Computed values

mBEEF run on MgZn2O3 (space group Imm2) finished: volume = 12.0 Å³/atom
vdW-DF3-opt2 run on La2Ru2SiGe (space group Imma) finished: volume = 21.4 Å³/atom
WC run on ZrTa3C4 (space group Pm-3m) finished: volume = 11.4 Å³/atom
Tersoff (force field) run on SiGe (space group R-3m), +3% biaxial strain in the (11-20) plane finished: volume = 22.2 Å³/atom